DFT results

With DFT-r2SCAN, we obtain for H migration by the interstitial mechanism in ZrN in Fm-3m (at the highest saddle for diffusion in three dimensions, H next to 2 Zr and 2 N) a shortest H-Zr distance of 1.70 Å, a shortest H-N distance of 1.87 Å, a distance of H from the nearest ideal Zr site of 1.62 Å and a length of H's hop of 2.29 Å. With DFT-r2SCAN, we obtain for interstitial H in Zr in P63/mmc (most stable site without zero-point energy, H next to 4 Zr) a shortest H-Zr distance of 2.01 Å and a distance of H from the nearest ideal Zr site of 1.97 Å.